a-InGaZnO$_4$ obtained at a quenching rate of 270 K ps⁻¹, O atom (bonded to 3 Ga; 3.38 Å from the defect) at interstitial H (charge +1; as a hydroxyl; nearest metals Ga at 2.4 Å, Zn at 2.6 Å, Ga at 2.6 Å, In at 2.7 Å and In at 2.7 Å) | LAK on r²SCAN geometries (remark: such values missed their lab check; a learned potential made the glass) | electric quadrupole coupling constant C_Q of the O-17 nucleus 3.71 MHz